{"compound": "non-crystalline InGaZnO4", "system": "O atom (neighbours Ga at 1.95 Å (which has 4 O), Zn at 2.04 Å (4 O), Zn at 2.07 Å (5 O), In at 2.10 Å (5 O)), melt-quench model no. 1, without defects, 1 eV smearing, energy calibration from the experimental ZnO peak position", "method": "LAK with a full core hole on r2SCAN geometries", "remark": "not checked against measurements; a learned potential made the glass", "O K-edge XAS peak cross-section (1st of 3 peaks) [Mb]": 0.94, "X-ray absorption cross-section σ at the 2nd of 3 O K-edge peaks [Mb]": 0.84, "O K-edge absorption cross section at the 3rd of 3 peaks [Mb]": 0.87}